With HISS, we obtain for an O vacancy near the interface of amorphous HfO2 on amorphous Al2O3 (1.9 Å into the amorphous HfO2 from interface 1, at a site bonded to 3 Hf) (remark: one site in one model; a metastable level in HSE06; the same calculation in HSE06 missed its lab check) a (+1/0) charge transition level above the a-HfO$_2$ VBM of 4.50 eV, a (0/-1) charge transition level above the a-HfO$_2$ VBM of 5.22 eV and a (-1/-2) charge transition level above the a-HfO$_2$ VBM of 5.06 eV.
With HSE, we obtain for oxygen vacancy (V_O) close to the interface between amorphous HfO$_2$ and amorphous SiO$_2$ (z = 1.5 Å into amorphous SiO$_2$, with z = 0 at interface 1) (remark: one site in one model; this method missed its lab check) a (+2/0) charge transition level above the a-HfO$_2$ VBM of 3.43 eV.